{"formula": "Mn₂ScO₆", "sg": "P4₂/mnm", "xc": "r2SCAN meta-GGA", "calculated VBM–CBM gap [eV]": 0.00}
{"formula": "Pd₂CuCd", "sg": "P4/mmm", "xc": "r2SCAN meta-GGA", "density ρ [g/cm^3]": 10.75, "formation energy with respect to competing phases [meV atom⁻¹]": -2, "cohesive energy of the solid [eV per atom]": 3.60, "electronic DOS g(EF) [per eV per atom]": 0.23}
{"formula": "CoMnO3", "sg": "R-3", "xc": "r2SCAN meta-GGA", "density ρ [g/cm^3]": 5.68, "formation energy with respect to competing phases [meV atom⁻¹]": -2, "cohesive energy of the solid [eV per atom]": 5.03}
{"formula": "GeSb₁₂O₂₀ (211) surface", "sg": "I23", "xc": "r2SCAN meta-GGA", "surface energy [J/m2]": 0.31}
{"formula": "Ca₄Bi₂O", "sg": "I4/mmm", "case": "temperature: 300, grain: 20", "xc": "Boltzmann equation in PBEsol", "average fractional linewidth Γ/ω at T = 300 K from the phonon BTE with PBEsol force constants [%]": 53.56}
{"formula": "SrHf(BO₃)₂", "sg": "R3̄", "xc": "G0W0 from r2SCAN, before the exciton", "calculated G0W0 band gap without excitonic effects [eV]": 8.12}
{"formula": "BaAgIn4", "sg": "Cmcm", "xc": "r2SCAN+rVV10", "enthalpy of formation [eV per atom]": -0.38}
{"formula": "Pt2Ge3", "sg": "Pnma", "xc": "r2SCAN meta-GGA", "incompressibility [GPa]": 134}
{"formula": "Cu2O", "sg": "Pn-3m", "xc": "HSE06 hybrid DFT", "net magnetization [μ_B/atom]": 0.00}
{"formula": "Pb2CrO5", "sg": "C2/m", "case": "carriers: holes", "xc": "HSE06 with spin-orbit coupling where it matters, averaged at 300 K, over all directions", "avg. mh* at the HSE06 level [m0]": 1.78}
{"formula": "YTeBr", "sg": "Pmmn", "xc": "HSE06 hybrid DFT", "calculated smallest direct band-gap energy Eg,dir [eV]": 2.13}
{"formula": "In₂GeS", "sg": "I4̄2d", "xc": "HSE06 hybrid DFT", "V/N [Å³ per atom]": 27.9}
{"formula": "V₃Zn", "sg": "Pm3̄n", "xc": "GGA-PBEsol", "net magnetization [μ_B/atom]": 0.00}
{"formula": "Sr-åkermanite (Sr2MgSi2O7)", "sg": "P-421m", "xc": "r2SCAN meta-GGA", "ε∞": 2.71, "lowest optical phonon frequency ω_opt(Γ) [cm^-1]": 80, "highest Γ-point phonon frequency including LO–TO splitting [cm^-1]": 1075, "mean wavenumber of the polar vibrational modes [cm^-1]": 174}
{"formula": "Nd₂GaSe", "sg": "Cmcm", "xc": "r2SCAN+rVV10", "V/N [Å³ per atom]": 26.3}
{"formula": "Y₂Fe₃Al", "sg": "R3̄m", "xc": "r2SCAN meta-GGA", "density ρ [g/cm^3]": 5.89, "formation energy with respect to competing phases [meV atom⁻¹]": 55, "cohesive energy of the solid [eV per atom]": 4.42, "electronic DOS g(EF) [per eV per atom]": 0.69}